amorphous phase of GeSe$_{2}$, reaction Se-Se + HBr → Se-Br + H-Se of one molecule with one Se-Se bond, lowest among the bonds of this kind examined; PBE0-D3(BJ) on r2SCAN+rVV10 geometries (remark: barely checked against measurements; a learned potential made the glass; probably about 0.2 eV too low, to judge by coupled cluster on molecules); ΔE‡ (relative to the separated gas molecule and glass) 0.71 eV